{"formula": "clean Si(001)-2×1", "case": "reaction SnH4(g) → SnH3* + H* (dissociative adsorption) at the two atoms of one dimer (bare Si and bare Si), 2.36 nm² cell", "xc": "r2SCAN+rVV10", "ZPE correction to the activation barrier, relative to the adsorbed state [eV]": 0.00, "ZPE(TS) − ZPE(separated reactants) [eV]": 0.04, "zero-point correction to E_ads before reaction [eV]": 0.04, "ΔE_ZPE of the product state, referenced to the separated reactants [eV]": 0.08}